Computed values

[MACE-MPA-0 (machine-learned potential)] TlAsP2S6 in P21: volume = 26.4 Å³/atom
[SevenNet-0 (machine-learned potential)] NiGeO3 in R-3 (remark: without LO-TO splitting): top optical phonon = 632 cm-1
[r2SCAN+D3(BJ)] 1T-Nb2CS2 in P-3m1, at 1.5 GPa: change in volume = -2.021 %
[r2SCAN-L] CoNiRhRu in Cmm2 (remark: doubtful: it includes the strain energy of another functional's geometry): energy of formation = 0.29 eV/atom
[r²SCAN] FeLuGe2 in Cmcm, (001) biaxial strain, ε = -1.5%: volume = 17.0 Å³/atom
[r2SCAN+SOC] La2SiO5 (lanthanum oxyorthosilicate) in C2/c, (001) biaxial strain, ε = -3% (remark: doubtful): hole mass (harmonic mean over directions) = 2.917 m_e
[GGA-PBEsol] HgAgAu5Pd2 in P1: volume = 16.7 Å³/atom
[SevenNet-l3i5 (machine-learned potential)] CaGaIn in P63/mmc: bulk modulus = 39 GPa
[PET-MAD-S 1.6 (machine-learned potential)] Hg4MgS4Se in Imm2: volume = 26.1 Å³/atom
[CHGNet 0.3.0 (machine-learned potential)] Zr4BaO9 in Pmmn: volume = 15.9 Å³/atom
[mBEEF] Nb6ZnBi2 in P-62m: energy of formation = 0.11 eV/atom
[r²SCAN] VNbB2 in P-1: density of states within about 0.4 eV of the Fermi level = 0.287 states/eV per atom, energy relative to the Amm2 order = 18.00 meV/atom
[r²SCAN] NbWCo9Cu in R3m: transverse speed of sound in a polycrystal = 2.993 km/s, elastic Debye temperature = 441.9 K
[PET-OMAD-S (machine-learned potential)] InAlSe2 in R3m: shear modulus (Hill average) = 25.12 GPa, Young's modulus (Hill average) = 64.45 GPa, elastic constant C11 = 85.45 GPa, elastic constant C12 = 34.42 GPa, elastic constant C13 = 28.38 GPa, elastic constant C33 = 91.74 GPa
[GGA-PBEsol] Nb3W2 in C2/m, on the lattice of V3W2: elastic Debye temperature = 434.7 K
[rVV10] CuNi4Pt3 in I4/mmm, at 15 GPa (remark: doubtful): volume = 12.4 Å³/atom